HfTiAg in No. 129; r2SCAN (remark: without LO-TO splitting); highest zone-center phonon frequency: 293 cm-1
InGeTe2 in R-3m, -1.5% biaxial strain in the (0001) plane; PBEsol; strain normal to the (0001) plane: 1.888 %
2H-WS2 in P63/mmc, +2.25% uniaxial strain along [11-20], other dimensions held; r2SCAN+D3(BJ); mean distance to the nearest neighbour: 2.403 Å; shortest distance from S to its first shell of neighbours: 2.403 Å; longest distance from S to its first shell of neighbours: 2.419 Å
Nb6Cr in No. 12, uniaxial [100] strain of +0.5%; GFN1-xTB (tight binding); volume: 17 Å³/atom
HfSnO4 in No. 65; PET-MAD-S 1.6 (machine-learned potential); volume: 12 Å³/atom
L12 TiPt3 in Pm-3m, at 4 GPa; HSE06; computed band gap: 0.0 eV
RbIF6 in R-3; SevenNet-0 (machine-learned potential); formation energy: -1.9 eV/atom
ordered In0.5Ga0.25Al0.25P0.75Sb0.25 in No. 8, (001) plane strained biaxially by +2%, remaining dimensions unchanged; HSE06; computed smallest direct gap: 0.873 eV; energy relative to the unstrained cell: 9.235 meV/atom; mean in-plane stress, positive in tension: 2.836 GPa